Simulation summary

We ran r2SCAN+rVV10 on TlNa3Se in P4/nmm, no. 129 (spin-unpolarized) and found that its D_calc is 4.44 g/cm^3, its E_coh per atom is 2.43 eV per atom and its DOS(EF) is 0.312 per eV per atom.
We ran r2SCAN+rVV10 on TaNaXe2Cl6 in Fm-3m, no. 225 and found that its D_calc is 3.74 g/cm^3, its ΔE vs. competing phases is 64 meV per atom and its E_coh per atom is 3.14 eV per atom.
We ran r2SCAN+rVV10 on RbHTe in Pmc21, no. 26 and found that its D_calc is 4.05 g/cm^3, its ΔE vs. competing phases is 42 meV per atom and its E_coh per atom is 2.54 eV per atom.
We ran r2SCAN+rVV10 on demicheleite-(I) (BiSI) and found that its D_calc is 6.59 g/cm^3, its ΔE vs. competing phases is -21 meV per atom and its E_coh per atom is 2.86 eV per atom. Experimentally, BiSI (Pnma) has a density of 6.87 g/cm³ (298 K, X-ray).